Within r²SCAN, Na3FeSc2Ir2O9 [P-6m2] is found to have a net magnetic moment μ of 0.00 μB per atom.
FeGa2Al [Cmmm] was studied in r²SCAN, where its net magnetic moment μ equals 0.00 μB per atom.
Within r²SCAN, FeCaC₂ [Amm2, #38] is found to have a net magnetic moment μ of 0.00 μB per atom.
Ni2C [P-3m1] was studied in r²SCAN (remark: the magnetic order is undecided), where its net magnetic moment μ equals 0.49 μB per atom.
Within r²SCAN, Mg₃Sr₂O₅ [Pmmm, #47] is found to have a net magnetic moment μ of 0.00 μB per atom.
Within r²SCAN, Ru₄B [Pbcm, #57] is found to have a net magnetic moment μ of 0.00 μB per atom.
Within r²SCAN, NiB₈ [P-1, #2] (remark: the magnetic order is undecided) is found to have a net magnetic moment μ of 0.01 μB per atom.
ordered SmSe₀.₂₅S₀.₇₅ [C2/m, #12] was studied in r²SCAN (remark: 4f moments left out), where its net magnetic moment μ equals 0.00 μB per atom.
Within r²SCAN+rVV10, phosphoric anhydride (P₂O₅) [Pnma, #62] is found to have a net magnetic moment μ of 0.00 μB per atom.
Within r²SCAN, Pa₃LaO₄ [Pm-3m, #221] is found to have a net magnetic moment μ of 0.00 μB per atom.
Within r²SCAN, SnAlF₇ [P3₁21, #152] is found to have a net magnetic moment μ of 0.00 μB per atom.
Bi₂AlNd [P-1, #2] was studied in r²SCAN+rVV10 (remark: 4f moments left out), where its net magnetic moment μ equals 0.00 μB per atom.